DFT results

- amorphous indium zinc oxide (1:5 In:Zn) with one O replaced by Cl, 4-fold O site, pre-defect distances 2.00/2.11 Å to Zn and 2.15/2.21 Å to In: HSE06 (remark: a learned potential made the glass; not checked against measurements; one site in one model; may include the glass's own relaxation) Fermi level, counted upwards from the conduction band minimum, at which the ion takes two electrons and parts into a neutral O vacancy and a distant ion (charge +1) 0.56 eV
- amorphous InZnO_x (In/Zn = 1/3), H atom (neighbours In at 1.81 Å (which has 4 O), In at 2.09 Å (4 O); nearest O at 2.38 and 2.59 Å) at an O vacancy holding one H (charge +1; as H on metal; the missing O was bonded to 3 In and 1 Zn; nearest metals In at 2.0 Å, In at 2.3 Å, Zn at 2.6 Å, In at 2.7 Å and In at 3.6 Å): r²SCAN (remark: such values missed their lab check, which had only other elements; a learned potential made the glass) ²H quadrupole coupling constant C_Q 0.043 MHz, quadrupole asymmetry parameter η 0.57
- polar Pca2₁ phase of Hf0.5Zr0.5O2 with 6.25 cat.% Sn, (111) film, +2% biaxial strain, Hf15Zr15Sn2O64 SQS cell, homogeneous polarization switching with polar and spacer layers interchanged: GGA-PBEsol (remark: not checked against measurements) reaction energy of polarization switching, E_final − E_initial, without dopant rearrangement 0.3 meV per formula unit, switched charge density along c divided by two (P_s) 45.5 μC/cm2
- HfSiO4 (hafnium(IV) silicate) (I4_1/amd), boron-for-silicon substitution adjacent to a fluorine-for-oxygen substitution, charge +1, spin 1/2, about Cs symmetry, nucleus: O with 1 B at 1.35 Å and 2 Hf at 2.19 to 2.31 Å, 2.41 Å from the atom with the most spin, mean of 2 alike: HSE06 oxygen-17 hyperfine interaction tensor eigenvalue closest to zero 8.04 MHz, oxygen-17 hyperfine interaction tensor eigenvalue with the middle absolute value 8.17 MHz, largest-magnitude principal value of the ¹⁷O hyperfine tensor -29.5 MHz, core-polarization contribution to the ¹⁷O isotropic hyperfine coupling constant 10.4 MHz
- gas-phase dissociative electron attachment e⁻ + WHEt5 → WEt5 + H⁻: PBE0-D3(BJ)//ωB97X-D3(BJ) (remark: not checked against measurements) 0 K thermochemical threshold energy 1.45 eV
- InAlP2 (space group P-4m2) with 12.5% of the In atoms replaced by Mg (1.4×10²¹ cm⁻³), atomically ordered alloy, neutral dopants on a regular lattice, r2SCAN cell of the dopant-free crystal, SOC off: HSE06 on r2SCAN geometries (remark: not checked against measurements) E_VBM − E_F (pristine host, rigid bands, equal hole concentration) 0.306 eV, N(E_F) of the undoped host with rigid bands at the same hole concentration 9e+21 per eV per cm³
- amorphous form of InGaZnO4, In atom (neighbours O at 2.06, 2.07, 2.16 and 2.21 Å; H at 1.84 Å; nearest metal In at 3.24 Å; 1.84 Å from the defect) at an O vacancy holding two H (charge 0; as one H on metal and a hydroxyl; the missing O was bonded to 3 In; nearest metals In at 2.0 Å, In at 2.2 Å, In at 2.3 Å, Zn at 3.0 Å and In at 3.2 Å): r²SCAN (remark: not checked against measurements; a learned potential made the glass; includes a lasting rearrangement of the glass; with the core hole its sign may differ) initial-state ΔBE(In 1s) vs. the In mean in the defect-free film 0.12 eV, ΔE_B(In 1s, initial state) with respect to the same site in the defect-free cell 0.27 eV
- m-HfO2(001) between two Ti3AlC(001) contacts, O atom (bonded to 1 Al at 1.86 Å and 2 Hf at 2.03 to 2.08 Å; 3.1 Å from the defect's centre; 2.0 Å into the monoclinic HfO2(001) from the electrode's outer plane) at Si on Ti's site (in the electrode's outer plane) in a stack: LAK ΔSCF on r2SCAN geometries (remark: atoms' shifts narrowly missed their lab check; one small model of the interface; atoms move off their sites; the stack's own moments are left out; the shift's zero is unsure by a few tenths of an eV) O 1s BE shift (zero at the mean line of defect-free monoclinic HfO2(001), 3–5.5 Å from the metal) -0.69 eV
- cubic boron monoarsenide, sulfur-for-arsenic substitution, charge state q = 0, spin S = 1/2, defect density 1×10²⁰ cm⁻³, relaxation time approximation at 300 K: r2SCAN + T-matrix and Boltzmann transport (remark: this method missed its lab check; leaves out scattering by the defect's spin or reorientation) frequency below which phonons contribute 50% of κ_L 3.4 THz, mean free path below which phonons carry 50% of the heat 230 nm
- β-trisilicon tetranitride, carbon-for-silicon substitution adjacent to a titanium-for-silicon substitution, charge -1, spin 1/2, about Cs symmetry, nucleus: N with 1 C at 1.34 Å, 1 Si at 1.71 Å and 1 Ti at 1.99 Å, 1.99 Å from the atom with the most spin: HSE06 ¹⁴N A-tensor eigenvalue of smallest magnitude -1.85 MHz, ¹⁴N HFC principal value A_ii (second largest in magnitude) -2.36 MHz, largest-magnitude principal value of the ¹⁴N hyperfine tensor -3.70 MHz, core contribution to A_iso(¹⁴N) 0.59 MHz
- third intermediate in the aqueous cleavage of the Si-O bond of Si(CF3)(OH)2-OSiH3 (a cluster model of a low-k film or a silane's monolayer) by water (helped by H3PO4), 3 further explicit waters, etchant at 1 mol/L, associative path; at this point: adduct: B3LYP-D4/C-PCM d(Si–O) for the bond to the leaving group 1.941 Å
- corundum (aluminium oxide), calcium-for-aluminum substitution adjacent to a hafnium-for-aluminum substitution, charge +2, spin 1, about C1 symmetry, nucleus: Ca with 6 O at 2.06 to 2.38 Å, part of the defect, 4.13 Å from the atom with the most spin: HSE06 (remark: the isotropic part lacks core polarization) isotropic hyperfine coupling constant a_iso of ⁴³Ca -12.7 MHz, anisotropic ⁴³Ca hyperfine constant b (A∥ = a + 2b) -1.74 MHz